First-principles data

According to ωB97X-D3(BJ), gaseous RhCp(cod) (name: (1,5-cyclooctadiene)(cyclopentadienyl)rhodium) has a Hirshfeld charge on Rh of 0.35 e, a Hirshfeld charge on the Cp ligand of -0.14 e and a Hirshfeld charge on the 1,5-cyclooctadiene ligand of -0.22 e.
At the RPBE + transition-state theory with r2SCAN vibrations level, Zr3Al [Pm-3m] (exactly stoichiometric) (remark: the same calculation in r2SCAN missed its lab check on diffusion in compounds; leaves out a mechanism that could be faster; a lower path may exist) shows an activation energy for net-transport (non-tracer) diffusion of whole formula units at 300 °C of 3.63 eV, a log10 of the mass-transport (not tracer) diffusion coefficient of whole formula units in cm²/s at 100 °C of -47.5, a log10 of the mass-transport (not tracer) diffusion coefficient of whole formula units in cm²/s at 300 °C of -30.4 and a log10 of the mass-transport (not tracer) diffusion coefficient of whole formula units in cm²/s at 400 °C of -25.7.
According to HSE06 hybrid DFT, wurtzite AlN:Y with 16.7% cation substitution and Y columns running along the c axis (no applied stress or strain, modeled with an Al40Y8N48 cell) (remark: this method missed its lab check) has a calculated Eg (counting any defect levels) of 4.55 eV.
At the PBE0-D3(BJ)//ωB97X-D3(BJ) level, the product complex of the gas-phase reaction CH3CH2SH + Si(OH)3(Si(OH)3) → SiH(OH)3 + Si(OH)3(SCH2CH3) (singlet; second reactant: a molecular model of an oxygen vacancy, which is an Si-Si bond; surface modeled: silica) (remark: not checked against measurements) shows an enthalpy at 298 K with respect to the infinitely separated reactants of -121.6 kJ/mol.
At the RPBE//rev-vdW-DF2 level, the surface step CH2CCCHCHC* + O* → CHCCCHCHC* + OH* on the (211) face of rhodium (remark: not checked against measurements) shows a ΔE_rxn (species adsorbed separately) of -0.29 eV.
According to HSE06 hybrid DFT, O_i in the W(110)/a-SiO2/W(110) stack with 1.8 excess O per nm² (N = 8.8×10¹³ cm⁻², 1.2 Å from the electrode's outermost plane at interface 1) (remark: one site in one model) has a number of electrons the electrode gains from the defect, from Bader analysis of -1.10 and a Bader charge of the O atom of -1.19 e.
At the r2SCAN meta-GGA level, a Si dangling bond (backed by two Si and one Ge, a model of the Pb1 centre) near the interface of SiO2/Si0.75Ge0.25(001) strained to Si (1.0 Å into the Si0.75Ge0.25 from interface 1, total charge 0, reaction: Si-H + H2O → Si-OH + H2) (remark: one path at one site in one model; the products have a lower arrangement; not checked against measurements) shows an energy of the transition state relative to the final state of 1.48 eV and a ΔE_rxn of 0.59 eV.
According to scalar-relativistic LDA, a neutral Rb atom interacting with a neutral I atom in vacuum (lowest electronic state obtained, classical binary collision, repulsive part of the potential only, energy in the centre-of-mass frame) (remark: not checked against measurements) has a MTCS at 100 eV of 5.78 Å², a MTCS at 300 eV of 3.48 Å², a MTCS at 1000 eV of 1.86 Å² and a MTCS at 3000 eV of 0.979 Å².